AmP [Fm-3m] | GGA-PBEsol | magnetic moment 3.00 μB per atom
tetragonal Lu2BiO2(1 0 1) surface [I4/mmm], 7.2-Å-thick slab | GGA-PBEsol | density of states within about 0.2 eV of the Fermi level 0.206 states/eV per atom